Simulation summary

* bilayer of GaSe-type Ga2SeTe (Te-Ga-Ga-Se from the bottom) on ZrSe2 in AbC BaaB stacking, stacking order: bottom → top, anions: uppercase, in-plane lattices: strained to match: optB86b-vdW (remark: not checked against measurements; rough, as the gap is nearly or fully closed) valence band maximum relative to the vacuum above -5.238 eV, conduction band minimum relative to the vacuum above -5.261 eV
* bilayer of SnSSe (S-Sn-Se from the bottom) on SnSe2 in AbC AcB stacking, stacking order: bottom → top, anions: uppercase, in-plane lattices: strained to match: rev-vdW-DF2 with spin-orbit coupling (remark: not checked against measurements) valence band maximum relative to the vacuum above (at Γ) -5.742 eV, share of the valence band maximum on layer 1 from the bottom 100 %, share of the valence band maximum on layer 2 from the bottom 0.00 %, conduction band minimum relative to the vacuum above (at M) -5.388 eV, share of the conduction band minimum on layer 1 from the bottom 13 %, share of the conduction band minimum on layer 2 from the bottom 87 %
* bilayer of MoSiGeN4 (N-Si-N-Mo-N-Ge-N from the bottom) on MoSi2N4 in AbBcBbA BcCaCcB stacking, stacking order: bottom → top, anions: uppercase, in-plane lattices: strained to match: rev-vdW-DF2 (remark: not checked against measurements) valence band maximum relative to the vacuum above -5.910 eV, conduction band minimum relative to the vacuum above -4.515 eV
* bilayer of GaSe-type GaInSe2 (Se-Ga-In-Se from the bottom) in AbbA CaaC stacking, stacking written from the bottom layer up, anion sites capitalized: optB86b-vdW (remark: not checked against measurements) valence band maximum relative to the vacuum above -5.932 eV, conduction band minimum relative to the vacuum above -4.934 eV
* 3-layer stack of α-In2Se3-type In2S3 (fourfold side up) in AcBbA BaCcB CbAaC stacking, stacking written from the bottom layer up, anion sites capitalized: r²SCAN+rVV10 (remark: not checked against measurements; rough, as the gap is nearly or fully closed) valence band maximum relative to the vacuum above (at 0.29 of the way from Γ to M) -3.938 eV, share of the valence band maximum on layer 1 from the bottom 100 %, share of the valence band maximum on layer 2 from the bottom 0.00 %, share of the valence band maximum on layer 3 from the bottom 0.00 %, conduction band minimum relative to the vacuum above (at Γ) -3.975 eV, share of the conduction band minimum on layer 1 from the bottom 100 %
* single GaSe-type InS layer on a single ZrSe2 layer in antiparallel orientation and AbC AccA registry, stacking order: bottom → top, anions: uppercase, in-plane lattices: strained to match: HSE06 on r²SCAN+rVV10 geometries (remark: not checked against measurements) valence band maximum relative to the vacuum above (at Γ) -6.308 eV, share of the valence band maximum on layer 1 from the bottom 100 %, share of the valence band maximum on layer 2 from the bottom 0.00 %, conduction band minimum relative to the vacuum above (at M) -5.011 eV, share of the conduction band minimum on layer 1 from the bottom 99 %, share of the conduction band minimum on layer 2 from the bottom 1 %
* bilayer of GaSe-type GaInS2 (S-In-Ga-S from the bottom) on PtSe2 in AbC BccB stacking, stacking order: bottom → top, anions: uppercase, in-plane lattices: strained to match: rev-vdW-DF2 (remark: not checked against measurements) valence band maximum relative to the vacuum above -5.499 eV, conduction band minimum relative to the vacuum above -4.401 eV
* α-In2Se3-type Ga2Te3 monolayer, relaxed from a polar start, tetrahedral metal below and octahedral metal above: PBEsol with spin-orbit coupling (remark: not checked against measurements; rough, as the gap is nearly or fully closed; the polar form is unstable; another form is lower than the polar one) valence band maximum relative to the vacuum above (at Γ) -5.019 eV, conduction band minimum relative to the vacuum above (at 0.96 of the way from Γ to M) -4.903 eV